Simulation summary

At the transition-state theory on r2SCAN+rVV10 level, (cyclopentadienyl)tris(dimethylamido)hafnium adsorbed on a full inhibitor layer of aniline (bound by aniline → C6H6N* + ½ H2; 2.0 per nm²) on pristine W(110) (1.48 nm² cell) (remark: not checked against measurements; its electronic state is in doubt; with estimated vibrations) shows a k$_{B}$ T² d ln k$_{des}$/dT for molecular desorption at 250 °C of 1.00 eV, a base-10 logarithm of the Arrhenius A factor for non-dissociative desorption in s⁻¹ at 250 °C of 19.1, a log10[k$_{des}$,mol (s⁻¹)] at 150 °C of 7.1, a log10[k$_{des}$,mol (s⁻¹)] at 250 °C of 9.5 and a log10[k$_{des}$,mol (s⁻¹)] at 350 °C of 11.0.
At the transition-state theory on rev-vdW-DF2//r2SCAN+rVV10 level, bis(cyclopentadienyl)dimethylhafnium adsorbed on a full inhibitor layer of acetic acid (bound by AcOH + OH* → C2H3O2* + H2O; 3.4 per nm²), less one molecule per cell, on amorphous SiO$_{2}$ with 4.1 OH/nm² (1.45 nm² cell) (remark: not checked against measurements; one patch of a glass that a learned potential made; the slab has a lower form; with estimated vibrations) shows a k$_{B}$ T² d ln k$_{des}$/dT for molecular desorption at 250 °C of 0.58 eV, a log10[k$_{des}$,mol (s⁻¹)] at 150 °C of 10.9, a log10[k$_{des}$,mol (s⁻¹)] at 250 °C of 12.2 and a log10[k$_{des}$,mol (s⁻¹)] at 350 °C of 13.1.
According to transition-state theory on optB88-vdW//r2SCAN+rVV10, RuO4 adsorbed on a full inhibitor layer of acetylacetone (enol) (bound by Hacac + NH2* → C5H7O2* + NH3; 3.4 per nm²) on a-Si$_{3}$N$_{4}$ with 4.3 NH$_{2}$/nm² and 4.3 NH/nm² (1.16 nm² cell) (remark: not checked against measurements; one patch of a glass that a learned potential made; the slab has a lower form; with estimated vibrations) has a k$_{B}$ T² d ln k$_{des}$/dT for molecular desorption at 250 °C of 0.45 eV, a log10[k$_{des}$,mol (s⁻¹)] at 150 °C of 10.1, a log10[k$_{des}$,mol (s⁻¹)] at 250 °C of 11.1 and a log10[k$_{des}$,mol (s⁻¹)] at 350 °C of 11.8.
At the transition-state theory on optB88-vdW//r2SCAN+rVV10 level, HfCl4 adsorbed on a full inhibitor layer of aniline (bound by aniline + OH* → C6H6N* + H2O; 2.7 per nm²) on amorphous MoO3 with 4.1 OH per nm² (a model of molybdenum's native oxide) (1.46 nm² cell) (remark: not checked against measurements; one patch of a glass that a learned potential made; with estimated vibrations) shows a k$_{B}$ T² d ln k$_{des}$/dT for molecular desorption at 250 °C of 1.29 eV, a log10[k$_{des}$,mol (s⁻¹)] at 150 °C of 2.4, a log10[k$_{des}$,mol (s⁻¹)] at 250 °C of 5.4 and a log10[k$_{des}$,mol (s⁻¹)] at 350 °C of 7.3.
According to transition-state theory on HSE06-D3(BJ)//r2SCAN+rVV10, (benzene)(1,3-cyclohexadiene)ruthenium adsorbed on amorphous HfO$_{2}$ with 6.7 OH/nm² (1.19 nm² cell) (remark: not checked against measurements; one patch of a glass that a learned potential made) has a k$_{B}$ T² d ln k$_{des}$/dT for molecular desorption at 250 °C of 1.41 eV, a log10[k$_{des}$,mol (s⁻¹)] at 150 °C of 0.9, a log10[k$_{des}$,mol (s⁻¹)] at 250 °C of 4.1, a log10[k$_{des}$,mol (s⁻¹)] at 350 °C of 6.3 and a log10[k$_{des}$,mol (s⁻¹)] at 450 °C of 7.8.
According to transition-state theory on r2SCAN+rVV10, trimethylaluminium adsorbed on a full inhibitor layer of acetic acid (bound by AcOH → C2H3O2* + ½ H2; 7.6 per nm²) on pristine Ru(0001) (1.57 nm² cell) (remark: not checked against measurements; the inhibitors move aside, over an unknown barrier; with estimated vibrations) has a k$_{B}$ T² d ln k$_{des}$/dT for molecular desorption at 250 °C of 0.85 eV, a base-10 logarithm of the Arrhenius A factor for non-dissociative desorption in s⁻¹ at 250 °C of 18.5, a log10[k$_{des}$,mol (s⁻¹)] at 150 °C of 8.3, a log10[k$_{des}$,mol (s⁻¹)] at 250 °C of 10.3 and a log10[k$_{des}$,mol (s⁻¹)] at 350 °C of 11.6.
At the transition-state theory on optB88-vdW//r2SCAN+rVV10 level, MoO2Cl2 adsorbed on a full inhibitor layer of pivalic acid (bound by tBuCOOH + OH* → C5H9O2* + H2O; 3.6 per nm²), less one molecule per cell, on amorphous Al$_{2}$O$_{3}$ with 7.2 OH/nm² (1.11 nm² cell) (remark: not checked against measurements; one patch of a glass that a learned potential made; the slab has a lower form; with estimated vibrations) shows a k$_{B}$ T² d ln k$_{des}$/dT for molecular desorption at 400 °C of 1.03 eV, a log10[k$_{des}$,mol (s⁻¹)] at 250 °C of 7.3, a log10[k$_{des}$,mol (s⁻¹)] at 400 °C of 9.6 and a log10[k$_{des}$,mol (s⁻¹)] at 550 °C of 11.0.
According to transition-state theory on rev-vdW-DF2//r2SCAN+rVV10, HfCl4 adsorbed on a full inhibitor layer of trimethoxy(propyl)silane (bound by Si(nPr)(OMe)3 + H* → SiC5H13O2* + CH4O; 2.3 per nm²), less one molecule per cell, on monoclinic ZrO$_{2}$($\bar{1}$11), hydroxylated (4.5 bridging OH per nm²) (1.33 nm² cell) (remark: not checked against measurements; with estimated vibrations) has a k$_{B}$ T² d ln k$_{des}$/dT for molecular desorption at 250 °C of 2.61 eV, a log10[k$_{des}$,mol (s⁻¹)] at 150 °C of -13.8, a log10[k$_{des}$,mol (s⁻¹)] at 250 °C of -7.8 and a log10[k$_{des}$,mol (s⁻¹)] at 350 °C of -3.8.
At the transition-state theory on r2SCAN+rVV10 level, H2 adsorbed on amorphous Ta₂O₅ substrate (OH coverage 4.7 nm⁻²) on which Mo(CO)₆ has reacted to give surface-bound Mo(CO)₅ and free CO (cell footprint 1.27 nm²) (remark: not checked against measurements; one patch of a glass that a learned potential made; the slab has a lower form) shows a k$_{B}$ T² d ln k$_{des}$/dT for molecular desorption at 250 °C of 0.03 eV, a base-10 logarithm of the Arrhenius A factor for non-dissociative desorption in s⁻¹ at 250 °C of 12.7, a log10[k$_{des}$,mol (s⁻¹)] at 150 °C of 12.3, a log10[k$_{des}$,mol (s⁻¹)] at 250 °C of 12.4, a log10[k$_{des}$,mol (s⁻¹)] at 350 °C of 12.4 and a log10[k$_{des}$,mol (s⁻¹)] at 450 °C of 12.4.
According to transition-state theory on rev-vdW-DF2//r2SCAN+rVV10, HfCl4 adsorbed on pristine Cu(111) (0.88 nm² cell) (remark: this method missed its lab check on desorption) has a k$_{B}$ T² d ln k$_{des}$/dT for molecular desorption at 250 °C of 0.61 eV, a log10[k$_{des}$,mol (s⁻¹)] at 150 °C of 9.2, a log10[k$_{des}$,mol (s⁻¹)] at 250 °C of 10.6, a log10[k$_{des}$,mol (s⁻¹)] at 350 °C of 11.6 and a log10[k$_{des}$,mol (s⁻¹)] at 450 °C of 12.2.
According to transition-state theory on optB88-vdW//r2SCAN+rVV10, aniline adsorbed on bare Ir(111) (1.02 nm² cell) (remark: not checked against measurements) has a k$_{B}$ T² d ln k$_{des}$/dT for molecular desorption at 250 °C of 2.10 eV, a log10[k$_{des}$,mol (s⁻¹)] at 150 °C of -4.5, a log10[k$_{des}$,mol (s⁻¹)] at 250 °C of 0.3, a log10[k$_{des}$,mol (s⁻¹)] at 350 °C of 3.6 and a log10[k$_{des}$,mol (s⁻¹)] at 450 °C of 5.9.